Nb3N2 [Immm] was studied in r²SCAN, where its field gradient Vzz at N equals -0.66 10²¹ V/m², its asymmetry η of the gradient at N equals 0.34 and its frequency of ¹⁴N's highest NQR line equals 0.271 MHz.